First-principles data

## B3 AlP, Ga_Al, neutral
r2SCAN results
off-center displacement of Ga: 0.00 angstrom